Simulation summary

When neutral Sb_Li (next to 3 In, 6 Li, 4 Na and 1 Sb) in InLi4Na2Sb [R-3m, no. 166] (32 atoms/cell) is calculated with PBEsol, the mean outward NN displacement Δr around the defect is 0.044 Å and the displacement d_max of the most displaced host atom is 0.448 Å.
When Al4Ti(001) [Immm, no. 71] (21.1 Å slab) is calculated with PBE, the average nearest-neighbor distance ⟨d_NN⟩ is 2.778 Å, the geometric slab thickness excluding atomic radii is 19.83 Å and the minimum nearest-neighbour distance is 2.747 Å.
We ran PBEsol on Al_Pb in PbGe11 [P3m1, no. 156] (sublattice concentration 1/4) and found that its DOS within ~0.4 eV of E_F is 0.105 states/eV per atom.
We ran PBE on a neutral Ge vacancy (site 2 of 2) in HfZrGe2O8 [I-4] (24-atom cell, from the pure elements) and found that its E_form is 10.5 eV.
When Al4Sc4InYN10 [P-1, no. 2] is calculated with optB88-vdW, the electron effective mass is 0.45 m_e.
When Sn_In (site 2 of 2) in ε-InSe (+1.5% biaxial strain in the (0001) plane, 1/16 doping) is calculated with PBE+D3(BJ) (remark: doubtful: the moment doesn't fit the electron count, so bands are partly filled on this k-mesh), the total spin moment per cell is 0.556 μ_B and the largest on-site spin moment is 0.065 μ_B.
As measured, MgO (Fm-3m) has an electron affinity of 1 eV. We ran PBE on MgO(100) [P42/mnm, no. 136] (13.9 Å slab) and found that its conduction band minimum below the vacuum level is 2.5 eV.
When the (001) surface of rutile GeO2 [P42/mnm] (5.8 Å film) is calculated with PBE+D3(BJ) (remark: doubtful: it includes the strain energy of another functional's geometry), the surface energy σ is 1.5 J/m2.
When MoHfAs4(010) [Cm, no. 8] (8.4 Å slab) is calculated with PBEsol, the calculated VBM–CBM gap is 0.0 eV.
When ScAlIn2O6 [R3] is calculated with PW91, the electron effective mass is 0.31 m_e.
When Mn substituting for Hf in HfNb2 [P-3m1] (8.33% Mn) is calculated with PBEsol, the length of lattice vector a is 4.686 Å, the c is 5.796 Å, the average bond length at the dopant site (14 nearest neighbors) is 2.983 Å and the relative variation of the volume per atom is -1.506 %.
When Hf2TiS6 [C2/m] is calculated with r²SCAN, the calculated maximum gap around the Fermi energy is 0.730 eV and the calculated E_gap (HOMO-LUMO) is 0.730 eV.
When SnSi4C5 [Cm] is calculated with PBEsol, the length of lattice vector a is 10.52 Å, the b lattice parameter is 3.167 Å and the c is 7.782 Å.
When CuAgAs2S2(100) [Pmn21, no. 31] (3.8 Å slab) is calculated with PBEsol, the surface energy σ is 0.4 J/m2.
We ran PBE+D3(BJ) on Cu6AsPS8 [Pm, no. 6] (remark: doubtful: it includes the strain energy of another functional's geometry) and found that its mixing energy relative to Cu3PS4 and Cu3AsS4 in the Pmn21 structure is 1.812 meV atom⁻¹.
We ran PET-MAD-S 1.6 (machine-learned potential) on Mg_Zn in kesterite SnZnCu2S4 (sublattice concentration 1/4) and found that its substitution energy E_sub is -1.2 eV.